Calculated properties

We ran LDA+U on Mg3Mn2HgS6 [P3m1] (remark: not the ground state) and found that its atomic volume is 22.4 A^3/atom.